Simulation summary

r2SCAN meta-GGA gives FrCrTe2 (R-3m, no. 166) (at the lattice parameters of FrCrSe2) a GH of 34.30 GPa, a VRH Young's modulus of 90.49 GPa, a C11 of 126.5 GPa, a C12 of 49.10 GPa, a C13 of 66.45 GPa and a C33 of 137.3 GPa.
PET-OMat-S (machine-learned potential) predicts that Mo3Ta5 (P4/mmm, no. 123) has a GH of 55.54 GPa, a VRH Young's modulus of 153.2 GPa, a C11 of 325.9 GPa, a C12 of 155.4 GPa, a C13 of 156.9 GPa and a C33 of 320.5 GPa.
SevenNet-l3i5 (machine-learned potential) gives FeTi2S4 (Fd-3m, no. 227) (remark: not the ground state) a GH of 14.11 GPa, a VRH Young's modulus of 40.42 GPa, a C11 of 115.3 GPa, a C12 of 91.12 GPa, a C44 of 15.66 GPa and an isotropic Poisson ratio (VRH) of 0.432.
PET-MAD-S 1.6 (machine-learned potential) gives La3RhIn3Sn2 (P-62m, no. 189) a GH of 26.95 GPa, a VRH Young's modulus of 69.31 GPa, a C11 of 82.88 GPa, a C12 of 38.24 GPa, a C13 of 39.39 GPa and a C33 of 86.02 GPa.
WC gives AgCu2PTe4 (I-42m, no. 121) a GH of 17.92 GPa, a VRH Young's modulus of 48.88 GPa, a C11 of 76.54 GPa, a C12 of 54.36 GPa, a C13 of 52.62 GPa and a C33 of 67.79 GPa.
SevenNet-0 (machine-learned potential) gives LaLuAl2O6 (P4/mmm) a GH of 108.8 GPa, a VRH Young's modulus of 275.8 GPa, a C11 of 333.2 GPa, a C12 of 135.7 GPa, a C13 of 124.3 GPa and a C33 of 347.5 GPa.
SevenNet-l3i5 (machine-learned potential) gives V2MoC2 (Cmc2_1, no. 36) a GH of 50.34 GPa, a VRH Young's modulus of 141.7 GPa, an isotropic Poisson ratio (VRH) of 0.407, an aggregate compressional wave velocity VP of 6.703 km s⁻¹, a polycrystalline transverse sound velocity of 2.654 km s⁻¹ and a θD^el of 411.4 K.
MACE-MPA-0 (machine-learned potential) predicts that Mn3Ir4 (I4/mmm, no. 139) has a GH of 130.9 GPa, a VRH Young's modulus of 319.9 GPa, a C11 of 409.5 GPa, a C12 of 54.40 GPa, a C13 of 129.9 GPa and a C33 of 284.8 GPa.
MACE-MPA-0 (machine-learned potential) predicts that AuAlO2 (Pna2_1, no. 33) has a GH of 32.72 GPa, a VRH Young's modulus of 88.81 GPa, an isotropic Poisson ratio (VRH) of 0.357, an aggregate compressional wave velocity VP of 4.463 km s⁻¹, a polycrystalline transverse sound velocity of 2.105 km s⁻¹ and a θD^el of 290.0 K.
CHGNet 0.3.0 (machine-learned potential) gives BaSnV2O8 (P-3m1, no. 164) a GH of 13.37 GPa, a VRH Young's modulus of 36.69 GPa, a C11 of 87.90 GPa, a C12 of 51.08 GPa, a C13 of 27.67 GPa and a C33 of 60.31 GPa.
PET-OMat-S (machine-learned potential) gives GaB2As2Sb (Imm2, no. 44) a GH of 48.41 GPa, a VRH Young's modulus of 122.1 GPa, an isotropic Poisson ratio (VRH) of 0.261, a hardness (Vickers, empirical estimate) of 7.311 GPa, an aggregate compressional wave velocity VP of 5.210 km s⁻¹ and a polycrystalline transverse sound velocity of 2.962 km s⁻¹.
GAM predicts that ordered In0.5Al0.5Sb0.25As0.75 (P3m1, no. 156) has a GH of 28.48 GPa, a VRH Young's modulus of 70.50 GPa, a C11 of 85.56 GPa, a C12 of 28.85 GPa, a C13 of 18.42 GPa and a C33 of 100.9 GPa.
SevenNet-0 (machine-learned potential) predicts that CsScZnF6 (P312, no. 149) has a GH of 10.83 GPa, a VRH Young's modulus of 28.75 GPa, a C11 of 62.06 GPa, a C12 of 34.89 GPa, a C13 of 16.13 GPa and a C33 of 26.43 GPa.
MACE-MPA-0 (machine-learned potential) gives TiZrNiSi3 (Amm2) a GH of 50.62 GPa, a VRH Young's modulus of 135.3 GPa, an isotropic Poisson ratio (VRH) of 0.337, an aggregate compressional wave velocity VP of 6.338 km s⁻¹, a polycrystalline transverse sound velocity of 3.146 km s⁻¹ and a θD^el of 423.8 K.
GFN1-xTB (tight binding) predicts that ZrPd7 (Fm-3m) (at 3 GPa) has a GH of 41.54 GPa, a VRH Young's modulus of 114.2 GPa, a C11 of 187.2 GPa, a C12 of 135.2 GPa, a C44 of 56.85 GPa and an isotropic Poisson ratio (VRH) of 0.375.
PET-OMAD-S (machine-learned potential) gives ZrTaV4 (Cm) a GH of 22.45 GPa, a VRH Young's modulus of 64.15 GPa, a maximum zone-centre phonon frequency ω_max of the modelled cell of 332.2 cm-1, an energy per atom referenced to the Pmma atomic arrangement of 0.961 meV/atom, an isotropic Poisson ratio (VRH) of 0.429 and an aggregate compressional wave velocity VP of 4.563 km s⁻¹.
r2SCAN meta-GGA gives RuCo4Ni3 (Pmm2, no. 25) (remark: doubtful) a GH of 87.16 GPa, a VRH Young's modulus of 230.6 GPa, an isotropic Poisson ratio (VRH) of 0.323, an aggregate compressional wave velocity VP of 5.908 km s⁻¹, a polycrystalline transverse sound velocity of 3.022 km s⁻¹ and a θD^el of 451.1 K.
MACE-MPA-0 (machine-learned potential) predicts that TaTi2 (Fd-3m, no. 227) has a GH of 5.71 GPa, a VRH Young's modulus of 16.85 GPa, a C11 of 131.8 GPa, a C12 of 97.99 GPa, a C44 of 2.18 GPa and an isotropic Poisson ratio (VRH) of 0.474.
MACE-MPA-0 (machine-learned potential) predicts that Bi2RuAlO6 (R-3, no. 148) has a GH of 46.92 GPa, a VRH Young's modulus of 123.7 GPa, a C11 of 202.8 GPa, a C12 of 125.5 GPa, a C13 of 58.77 GPa and a C33 of 157.9 GPa.
r2SCAN meta-GGA predicts that Li2PbCrO4 (I-42m, no. 121) (remark: doubtful: the cell is unstable against strain in DFT) has a GH of 12.34 GPa, a VRH Young's modulus of 35.40 GPa, a C11 of 165.1 GPa, a C12 of 67.56 GPa, a C13 of 67.24 GPa and a C33 of 102.2 GPa.
PET-OMat-S (machine-learned potential) predicts that CaZn2O3 (Pmmn, no. 59) has a GH of 51.42 GPa, a VRH Young's modulus of 133.3 GPa, a maximum zone-centre phonon frequency ω_max of the modelled cell of 589.4 cm-1, an isotropic Poisson ratio (VRH) of 0.296, an aggregate compressional wave velocity VP of 5.909 km s⁻¹ and a polycrystalline transverse sound velocity of 3.182 km s⁻¹.
PET-OMat-S (machine-learned potential) predicts that CsRbK4I6 (C2/m, no. 12) has a GH of 4.94 GPa, a VRH Young's modulus of 12.65 GPa, an isotropic Poisson ratio (VRH) of 0.281, an aggregate compressional wave velocity VP of 2.263 km s⁻¹, a polycrystalline transverse sound velocity of 1.249 km s⁻¹ and a θD^el of 112.7 K.
EAM (force field) predicts that Ti2AgAl3 (P6_3/mmc, no. 194) (remark: doubtful: it relaxed to a cell whose proportions differ from the given one's by over 8%) has a GH of 18.99 GPa, a VRH Young's modulus of 52.77 GPa, a C11 of 110.1 GPa, a C12 of 62.34 GPa, a C13 of 64.59 GPa and a C33 of 115.3 GPa.
HSE06 hybrid DFT gives GaAl4N2As3 (I-4m2, no. 119) a GH of 58.53 GPa, a VRH Young's modulus of 148.3 GPa, a C11 of 201.4 GPa, a C12 of 60.41 GPa, a C13 of 80.51 GPa and a C33 of 125.9 GPa.